hafnium carbide (HfC) (space group P6<sub>3</sub>/mmc, #194) / DFT (r2SCAN) / net magnetization: 0.0 μB per atom
Mg<sub>2</sub>Ru<sub>3</sub>PdSn<sub>2</sub> (space group P-4m2, #115) / DFT (r2SCAN) / net magnetization: 0.0 μB per atom
UPdPt2 (space group P4/mmm) / r²SCAN+rVV10 / net magnetization: 0.6 μB per atom
TlPbPS<sub>4</sub> (space group Pnma, #62) / r²SCAN+rVV10 / net magnetization: 0.0 μB per atom
HfSe2 (space group P-3m1) / DFT-PBE / net magnetization: 0.0 μB per atom
gadolinium oxyhydroxide (GdO(OH)) (space group Pca2<sub>1</sub>, #29) / r²SCAN+rVV10 / net magnetization: 0.0 μB per atom
Ca<sub>2</sub>Pd<sub>3</sub>Sb<sub>4</sub> (space group I4/mmm, #139) / DFT (r2SCAN) / net magnetization: 0.0 μB per atom
CrGeWO<sub>6</sub> (space group P4<sub>2</sub>nm, #102) / DFT-PBE / net magnetization: 0.0 μB per atom
BaSiB2O6 (space group P1) / DFT (r2SCAN) / net magnetization: 0.0 μB per atom
AlSi2P5 (space group Pmmn) / DFT (r2SCAN) / net magnetization: 0.0 μB per atom
LaZnSbO (space group P4/nmm) / hybrid DFT (HSE06) / net magnetization: 0.0 μB per atom
LuScB8 (space group Cmmm) / DFT (r2SCAN) / net magnetization: 0.0 μB per atom
MnFeScTe<sub>3</sub> (space group P-6c2, #188) / DFT (r2SCAN) / net magnetization: 0.0 μB per atom
GdBeB (space group P63/mmc) / DFT (r2SCAN) / net magnetization: 2.5 μB per atom
Cu<sub>2</sub>FeTiS<sub>4</sub> (space group P-4m2, #115) / hybrid DFT (HSE06) / net magnetization: 0.0 μB per atom
Li<sub>3</sub>ScF<sub>6</sub> (space group C2, #5) / DFT (r2SCAN) / net magnetization: 0.0 μB per atom
In2BiPo2 (space group P-3m1) / r²SCAN+rVV10 / net magnetization: 0.0 μB per atom
Pb<sub>2</sub>GaO<sub>3</sub>Cl (space group R32, #155) / HSE06+D3 / net magnetization: 0.0 μB per atom
SrCaMg<sub>2</sub>Si<sub>2</sub> (space group P4mm, #99) / DFT (r2SCAN) / net magnetization: 0.0 μB per atom
LiMgNiSn (space group F-43m) / DFT (r2SCAN) / net magnetization: 0.0 μB per atom
PdPtAu (space group Pmma, #51) / DFT (r2SCAN) / net magnetization: 0.1 μB per atom
ScPt<sub>2</sub>Al (space group P6<sub>3</sub>/mmc, #194) / DFT-PBEsol / net magnetization: 0.0 μB per atom
Tl2BaHgF6 (space group R-3) / r²SCANh / net magnetization: 0.0 μB per atom
TlCrF<sub>4</sub> (space group C2/c, #15) / r²SCAN+U / net magnetization: 0.0 μB per atom